Computed values

Within EAM (force field), Zr6PtAg in Pm-3, #200 is found to have a lowest ω_opt(Γ) (< 0 if imaginary) of 52.48 cm-1.

Within hybrid DFT (HSE06), TaTi2W3 in P4/mmm, #123 (remark: without LO-TO splitting) is found to have a maximum zone-center phonon frequency (no LO-TO splitting) of 259 cm-1.

Within PET-OMat-S (machine-learned potential), Ag2CuIn in Pmmm, #47 (remark: doubtful) is found to have a volume of 17.5 Å³ per atom.

Within vdW-DF-cx, ordered Ru3ZnSi0.5Ge1.5 in I4mm, #107 (remark: doubtful: it includes the strain energy of another functional's geometry) is found to have a formation energy from the elements of -0.23 eV atom⁻¹.